Computed values

When a neutral tin-on-zirconium antisite defect (SnZr) in HfNSnZr [P-6m2] (32-atom cell) is calculated with DFT-PBEsol, the density of states N(E) averaged over approximately E_F ± 0.4 eV is 0.443 states/eV per atom.
When NbSe2 [Cmcm] is calculated with rVV10, the density of states N(E) averaged over approximately E_F ± 0.4 eV is 0.759 states/eV per atom.
When a neutral arsenic-site vacancy (VAs) (site 1 of 2) in As5Ca8S [I-4] (28-atom cell) is calculated with DFT-r2SCAN, the density of states N(E) averaged over approximately E_F ± 0.4 eV is 0.101 states/eV per atom.
We ran AM05 on zinc substituting for gallium (ZnGa) in ordered In0.75Ga0.25Bi [P-43m] (1 in 4) and found that its density of states N(E) averaged over approximately E_F ± 0.4 eV is 0.447 states/eV per atom.
We ran DFT-PBEsol on Ge2Rh3 [P-3m1] (remark: doubtful) and found that its density of states N(E) averaged over approximately E_F ± 0.4 eV is 0.313 states/eV per atom.
We ran DFT-r2SCAN on a neutral palladium-site vacancy (VPd) (site 2 of 5) in In3Pd12W [P4/mmm] (32-atom cell) and found that its density of states N(E) averaged over approximately E_F ± 0.4 eV is 0.447 states/eV per atom.
We ran DFT-PBEsol on Al3Mn4Zn [Im-3m] and found that its density of states N(E) averaged over approximately E_F ± 0.4 eV is 0.838 states/eV per atom, its DOS spin polarization near E_F is -63.77 %, its maximum zone-centre phonon frequency ω_max of the modelled cell is 379.6 cm^-1, its largest single-site spin moment (m_max) is 2.082 μB, its spin-orbit-induced magnetic anisotropy energy (positive for an easy axis) is 0.000 meV/atom and its K_u is 0.000 MJ/m³.
We ran DFT (LDA) on a neutral C interstitial in Am [I4/mmm] (32-atom cell) and found that its density of states N(E) averaged over approximately E_F ± 0.4 eV is 2.207 states/eV per atom, its DOS spin polarization near E_F is 0.03 %, its total spin moment m_s of the cell is 0.405 μB and its largest single-site spin moment (m_max) is 6.062 μB.
We ran v2-sregTM on a neutral Mo-on-Hf antisite in HfTiMoCo [F-43m] (32-atom cell) (remark: doubtful) and found that its density of states N(E) averaged over approximately E_F ± 0.4 eV is 0.747 states/eV per atom.
We ran DFT-r2SCAN on boron substituting for carbon (BC) (site 2 of 2) in C3GaHf4 [P63/mmc] (1 in 18) and found that its density of states N(E) averaged over approximately E_F ± 0.4 eV is 0.192 states/eV per atom.
We ran r2SCAN+SOC on arsenic substituting for antimony (AsSb) (4-fold site) in GeNi4Sb3Y2 [P-4m2] (1 in 12) and found that its density of states N(E) averaged over approximately E_F ± 0.4 eV is 0.459 states/eV per atom.
When a neutral tin self-interstitial (Sn_{i}) in Ca2InIr2Sn3 [Cm] (32-atom cell) is calculated with optPBE-vdW, the density of states N(E) averaged over approximately E_F ± 0.4 eV is 0.372 states/eV per atom.
We ran vdW-DF2 on a neutral germanium-site vacancy (VGe) (site 2 of 3) in C3Ge3Si4Sn2 [Pm] (24-atom cell) and found that its density of states N(E) averaged over approximately E_F ± 0.4 eV is 0.198 states/eV per atom.
When the neutral oxygen interstitial (O_{i}) in HfN7Zr6 [C2/m] (28-atom cell) is calculated with BEEF-vdW, the density of states N(E) averaged over approximately E_F ± 0.4 eV is 0.289 states/eV per atom.
When a neutral hafnium-site vacancy (VHf) (site 2 of 3) in Hf5N6Y [C2/m] (36-atom cell) is calculated with DFT-PBEsol, the density of states N(E) averaged over approximately E_F ± 0.4 eV is 0.224 states/eV per atom.
We ran rVV10 on Fe8MnSi15 [I4mm] and found that its density of states N(E) averaged over approximately E_F ± 0.4 eV is 0.401 states/eV per atom, its DOS spin polarization near E_F is 9.51 % and its largest single-site spin moment (m_max) is 3.052 μB.
When aluminum substituting for platinum (AlPt) (4-fold site) in Ge4HfLa2Pt3 [P-4m2] (16.7% Al) is calculated with r2SCAN+SOC, the density of states N(E) averaged over approximately E_F ± 0.4 eV is 0.408 states/eV per atom.
When a neutral tungsten-on-molybdenum antisite defect (WMo) (next to 2 Mo, 4 Ta and 2 W) in Mo2TaW [Imm2] (36-atom cell) is calculated with DFT-PBEsol, the density of states N(E) averaged over approximately E_F ± 0.4 eV is 0.461 states/eV per atom.
When TaMnIrRh [I-4m2] is calculated with GAM, the density of states N(E) averaged over approximately E_F ± 0.4 eV is 0.777 states/eV per atom and the largest single-site spin moment (m_max) is 3.479 μB.
We ran r2SCAN+rVV10 on RhS8Sb3 [R-3m] and found that its density of states N(E) averaged over approximately E_F ± 0.4 eV is 0.401 states/eV per atom.
When Ti5Ru6Al [Immm] is calculated with DFT-PBEsol, the density of states N(E) averaged over approximately E_F ± 0.4 eV is 0.346 states/eV per atom, the arithmetic mean of the Voigt and Reuss shear moduli is 115.0 GPa, the VRH-averaged elastic modulus E is 296.2 GPa, the Poisson's ratio from the Hill-averaged bulk and shear moduli is 0.288, the speed of sound (longitudinal, polycrystalline) is 6.681 km/s and the aggregate shear-wave velocity V_S is 3.648 km/s.
When a neutral platinum-site vacancy (VPt) in C2PtTi3 [P63/mmc] (48-atom cell) is calculated with rev-vdW-DF2, the density of states N(E) averaged over approximately E_F ± 0.4 eV is 0.583 states/eV per atom.
When a neutral sulfur self-interstitial (S_{i}) in SSc6Se5 [C2/m] (36-atom cell) is calculated with DFT-HSE06, the density of states N(E) averaged over approximately E_F ± 0.4 eV is 0.311 states/eV per atom.
We ran DFT (LDA) on Ge3Sc5 [P63/mcm] and found that its density of states N(E) averaged over approximately E_F ± 0.4 eV is 0.715 states/eV per atom.
When hafnium substituting for zirconium (HfZr) (6-fold site) in Al2C4W3Zr3 [P-3m1] (1 in 12) is calculated with DFT-HSE06, the density of states N(E) averaged over approximately E_F ± 0.4 eV is 0.295 states/eV per atom.
When a neutral In vacancy in Ag9In2Ga [P4/mmm] (24-atom cell) is calculated with DFT (LDA), the density of states N(E) averaged over approximately E_F ± 0.4 eV is 0.311 states/eV per atom.
We ran HSE12s on Nb substituting for Mo in MoAl12 [Im-3] (1 in 4) (remark: doubtful) and found that its density of states N(E) averaged over approximately E_F ± 0.4 eV is 0.298 states/eV per atom.
We ran DFT-PBEsol on As2FeNiZr4 [Pm] and found that its density of states N(E) averaged over approximately E_F ± 0.4 eV is 0.808 states/eV per atom.
When a neutral Au-on-Sr antisite (14-fold site) in Sr4Au2N [I4/mmm] (35-atom cell) is calculated with DFT-PBEsol, the density of states N(E) averaged over approximately E_F ± 0.4 eV is 0.491 states/eV per atom.
We ran mBEEF on Si3Ta4 [I4/mmm] and found that its density of states N(E) averaged over approximately E_F ± 0.4 eV is 0.510 states/eV per atom.
We ran r2SCAN+SOC on germanium substituting for aluminum (GeAl) in B2 AlCo (1 in 16) and found that its density of states N(E) averaged over approximately E_F ± 0.4 eV is 0.528 states/eV per atom.
When carbon substituting for boron (CB) in BInZr3 [Pm-3m] (25% C) is calculated with DFT-PBEsol, the density of states N(E) averaged over approximately E_F ± 0.4 eV is 0.562 states/eV per atom.